First-principles data

Crystal  Space group  Case  Method  Remark  Result  expt.
Zn16ReP7N24  Pm, monoclinic  gap: own, wavelength: 589, thickness: 500  r²SCAN  -  calculated blueshift of the optical absorption onset from the electronic band gap 1.34 eV; calculated Kane energy E_P of the lowest direct interband transition 0.00 eV; index of refraction at 589 nm 2.33; birefringence (λ = 589 nm) 0.033  -
orthorhombic YF3  -  gap: HSE06, wavelength: 589, thickness: 500  an independent-particle absorption spectrum (r2SCAN, shifted to HSE06's gap)  -  calculated blueshift of the optical absorption onset from the electronic band gap 0.13 eV; index of refraction at 589 nm 1.57; birefringence (λ = 589 nm) 0.036  refractive index = 1.46 (at 2500 nm)
TlZnScSe3  R3m  gap: HSE06, wavelength: 589, thickness: 500  an independent-particle absorption spectrum (r2SCAN, shifted to HSE06's gap)  -  calculated blueshift of the optical absorption onset from the electronic band gap 0.74 eV; index of refraction at 589 nm 3.13; birefringence (λ = 589 nm) 0.229  -
B2SeS  R3m, rhombohedral  gap: HSE06, wavelength: 589, thickness: 500  an independent-particle absorption spectrum (r2SCAN, shifted to HSE06's gap)  -  calculated blueshift of the optical absorption onset from the electronic band gap 1.45 eV; index of refraction at 589 nm 2.61; birefringence (λ = 589 nm) 0.453  -
K16PdTi15S40  P1, triclinic  gap: own, wavelength: 589, thickness: 500  r²SCAN  -  calculated blueshift of the optical absorption onset from the electronic band gap 0.04 eV; calculated Kane energy E_P of the lowest direct interband transition 0.01 eV; index of refraction at 589 nm 3.02; birefringence (λ = 589 nm) 0.446  -
Li5Zn2N3  R-3m  gap: HSE06, wavelength: 589, thickness: 500  an independent-particle absorption spectrum (r2SCAN, shifted to HSE06's gap)  -  calculated blueshift of the optical absorption onset from the electronic band gap 0.34 eV; index of refraction at 589 nm 2.68; birefringence (λ = 589 nm) 0.305  -
Rb2Si4O9  P63/m  gap: G0W0, wavelength: 193, thickness: 500  an independent-particle absorption spectrum (r2SCAN, shifted to G0W0's gap)  -  calculated blueshift of the optical absorption onset from the electronic band gap 1.29 eV; index of refraction at 193 nm 1.66; birefringence (λ = 193 nm) 0.023  -
KTmZrSe4  P2/c, monoclinic  gap: HSE06, wavelength: 589, thickness: 500  an independent-particle absorption spectrum (r2SCAN+rVV10, shifted to HSE06's gap)  4f levels left out  calculated blueshift of the optical absorption onset from the electronic band gap 0.55 eV; index of refraction at 589 nm 2.90; birefringence (λ = 589 nm) 0.644  -